Calculated properties

| Formula | System | Theory | Remark | Length of the N atom's shortest bond, to W [Å] | Bader charge of the N atom [e] |
|---|---|---|---|---|---|
| N on O's site in a stack of orthorhombic Hf0.5Zr0.5O2 between W(001) electrodes with 6.0 more O per nm² | in the electrode's outer plane at interface 1, at a site bonded to 1 W + 2 Zr, 7.5×10¹³ per cm² | r²SCAN | one site in one model; the defect moves or rebonds away from this site; includes another atom's leaving its site | 1.93 | -1.49 |